DFT results

isolated slab with 4 metal-atom layers built from bulk ferroelectric Pca21 Hf0.5Zr0.5O2 in the (101) orientation, polarization along c, alternating Hf and Zr planes, 1×2 supercell, 1 O²⁻ moved from the negative to the positive surface per 74 Å² cell / r2SCAN+rVV10 (remark: not checked against measurements; it may have no barrier to the lower form; only metastable) / surface stress along the cell's 5.04 Å edge (positive if tensile): -0.58 N/m / surface stress perpendicular to the cell's 5.04 Å edge (positive if tensile): 5.61 N/m / magnitude of the shear surface stress along the cell's 5.04 Å edge: 0.97 N/m